Computed values

formula & space group & system & theory & remark & result & measured \\
\hline
WMo$_2$Al & P4$_2$/mmc, tetragonal & Re substitutional on W, 1 in 8 & DFT-PBEsol & - & near-Fermi-level density of states (DOS, window half-width ≈ 0.4 eV) 0.438 states/eV per atom & - \\
LaYNi4Sn2 & P-6m2 & Fe substituting for Ni (next to 1 La, 4 Ni, 3 Sn and 3 Y), 1 in 16 & DFT-PBEsol & - & lattice parameter along the a axis 4.335 Å; unit cell dimension c 8.927 Å; ⟨d$_{NN}$⟩ (dopant site, 11-fold coordination) 2.823 Å; ΔV$_{atom}$/V$_{atom}$ 0.325 % & - \\
InSb & - & (110) film, about 8 Å thick, with N for the outermost Sb & hybrid DFT (HSE06) & - & calculated band gap 0.00 eV & - \\
Sc$_2$NiGa & - & thin (110)-oriented layer, about 9 Å thick (on the ordered crystal's own axes), with Cu for the outermost Ni & DFT-PBEsol & - & work function 3.81 eV & - \\
CuAg$_2$InTiSe$_4$ & P$\bar{4}$2m, tetragonal & - & MACE-MPA-0 (machine-learned potential) & - & formation enthalpy -0.46 eV per atom & - \\
Cs2CeI6 & Fm-3m & - & hybrid DFT (HSE06) & doubtful: it includes the strain energy of another functional's geometry & formation enthalpy -1.62 eV per atom & - \\
Mn3Ge & P63/mmc & (10-11) surface, 9.0 Å film & HISS & - & net magnetic moment μ 2.43 Bohr magnetons per atom & - \\
Sr8Ag & I4/mmm & - & DFT (r2SCAN) & - & lattice parameter along the a axis 14.07 Å; unit cell dimension c 4.487 Å; mass density 3.024 g/cm³; mean NN distance 3.804 Å; min. internuclear distance 3.673 Å & - \\
In$_3$Sb$_2$(10$\bar{1}$0) surface & P$\bar{3}$m1, trigonal & 12.7 Å film & DFT (LDA) & - & calculated band gap 0.00 eV & - \\
MgYHgTl(110) surface & F$\bar{4}$3m, cubic & 12.7 Å film & DFT (r2SCAN) & doubtful: it includes the strain energy of another functional's geometry & surface energy γ 0.71 J/m² & - \\
NaPbIrH$_6$(110) surface & F$\bar{4}$3m, cubic & 10.4 Å film & DFT (LDA) & - & E$_{vac}$ − E$_{VBM}$ 5.01 eV & - \\
CdHg$_3$Se$_2$Te$_2$(11$\bar{2}$0) surface & R3m, rhombohedral & 8.9 Å film & HSE12 & - & E$_{vac}$ − E$_{VBM}$ 5.80 eV & - \\
SrAl4O7 & C2/c & Hg substituting for Al (site 1 of 2), 1 in 16 & TASK & - & total spin magnetic moment of the cell 1.002 μ_B; largest on-site spin moment 0.222 μ_B & - \\
Ni7As2Te & I4/mmm & - & PET-OMat-S (machine-learned potential) & - & K$_0$ 148 GPa & - \\
TaS2 & Cmcm & - & r²SCAN+D3(BJ) & - & lattice parameter along the a axis 3.319 Å; b 5.756 Å; unit cell dimension c 12.09 Å; mass density 7.047 g/cm³; mean NN distance 2.465 Å; average distance from Ta to its 6 nearest neighbors 2.467 Å & TaS2 (hexagonal, P63/mmc): density = 6.86 g/cm³ \\
rhombohedral perovskite LaCuO$_3$ & - & - & vdW-DF3-opt2 & - & near-Fermi-level density of states (DOS, window half-width ≈ 0.4 eV) 0.249 states/eV per atom & - \\